Computed values

compound, case, method, remark, result
gaseous Sc(vinyl)Cl2, name: dichloro(vinyl)scandium, ωB97M-V//ωB97X-D3(BJ), not checked against measurements, IP_vert 10.34 eV; adiabatic ionization potential with rearrangement of the cation 9.10 eV; VEA 0.84 eV; AEA (anion rearranges) 1.28 eV; vertical detachment energy of the rearranged anion 1.69 eV
gaseous P(SH)3, name: tris(sulfanyl)phosphine, r2SCAN-D4//ωB97X-D3(BJ), not checked against measurements, IP_vert 8.44 eV; adiabatic ionization energy 8.17 eV; adiabatic electron affinity for forming the anion as weakly bound fragments 1.35 eV; negative-ion vertical detachment energy (ion made up of loosely held fragments) 2.05 eV
gaseous BBr2, name: boron dibromide, r2SCAN-D4//ωB97X-D3(BJ), not checked against measurements, IP_vert 8.53 eV; VEA 0.73 eV; electron affinity (adiabatic) 1.38 eV; vertical detachment energy of the anion 2.23 eV
gaseous Ni(CO)2(PF3), name: dicarbonyl(trifluorophosphine)nickel, B2GP-PLYP-D3(BJ)//ωB97X-D3(BJ), not checked against measurements; the double hybrid and the other functionals disagree, IP_vert 10.05 eV; adiabatic ionization energy 9.49 eV
gaseous BF3(SMe2), name: (dimethyl sulfide)trifluoroboron, ωB97M-V//ωB97X-D3(BJ), not checked against measurements, IP_vert 10.46 eV; adiabatic ionization energy (AIE) with the cation as a loose complex of fragments 8.83 eV; adiabatic electron affinity for forming the anion as weakly bound fragments 0.32 eV
gaseous SiBrI3, name: bromotriiodosilane, r2SCAN-D4//ωB97X-D3(BJ), this method's mean absolute error is over its lab check's limit, IP_vert 8.94 eV
gaseous nHexNH2, name: hexylamine, r2SCAN-D4//ωB97X-D3(BJ), this method's mean absolute error is over its lab check's limit, IP_vert 8.85 eV
gaseous Fe(CO)3(CNMe), name: tricarbonyl(methyl isocyanide)iron, B2GP-PLYP-D3(BJ)//ωB97X-D3(BJ), not checked against measurements; a ground state's spin is unsure; spin-contaminated, IP_vert 6.93 eV; adiabatic ionization energy 6.20 eV; VEA 0.20 eV; electron affinity (adiabatic) 1.60 eV